Calculations on PtPdSi2 in P2_1/m, No. 11 with LDA (remark: doubtful: it includes the strain energy of another functional's geometry) yield a formation energy of -0.7 eV per atom.